{"compound": "isolated Zr_ad on θ-TaN(0001) (clean, Ta termination)", "method": "rev-vdW-DF2", "nearest-neighbour distance to Ta at the saddle point for the most facile hop [Å]": 2.74, "height above the topmost atom of the clean surface at the saddle point of the lowest-barrier hop [Å]": 2.23, "net atomic charge from Bader analysis at the saddle of the easiest hop [e]": 0.53, "magnitude of the adatom's Hirshfeld spin moment at the transition state of the lowest-barrier hop [μ_B]": 1.01}